{"compound": "cubic BaF2", "space_group": "Fm-3m", "system": "(110) surface, 8.7 Å film", "method": "PBEsol+D3", "remark": "doubtful: the pseudopotential, basis or grid may have caused an error", "calculated smallest direct gap [eV]": 6.461, "experiment": "bulk BaF2 (fluorite, Fm-3m): smallest direct gap = 11.0 eV (single crystal, Γ15-Γ1 interband transition, above exciton peak, reflection spectra)"}
{"compound": "Nb2Mo2S3Se5", "space_group": "Cm", "system": "sheet, 1 layer", "method": "HISS", "calculated smallest direct gap [eV]": 0.650}